## hexagonal In3Te (P63/mmc)
r2SCAN+rVV10 results
Im ε_inter at ħω = 0.5 eV: 60
Im ε_inter at ħω = 0.75 eV: 47
Im ε_inter at ħω = 1 eV: 39
Im ε_inter at ħω = 1.25 eV: 41
Im ε_inter at ħω = 1.5 eV: 45
Im ε_inter at ħω = 2 eV: 34

## trigonal ordered Hf0.75Zr0.25V2 (P3m1)
r2SCAN meta-GGA results
average volume per atom: 16.7 Å^3/atom